Computed values

We ran PBE on Cs2CaCl4 (space group I4/mmm) (on the lattice of Cs2CrCl4) and found that its theoretical lowest direct bandgap is 5.424 eV. When GaAlAsBi (space group No. 24) ((001) biaxial strain, ε = -1%) is calculated with r2SCAN, the a-axis lattice constant is 5.957 Å, the b is 5.963 Å, the length of lattice vector c is 12.04 Å, the density is 5.911 g/cc, the nearest-neighbor distance averaged over all atoms is 2.534 Å and the min. Al–1NN distance is 2.470 Å.